Calculated properties

At the PBE0@PBE level, GaAl5P3As3 (No. 8) shows a computed smallest direct gap of 2.906 eV.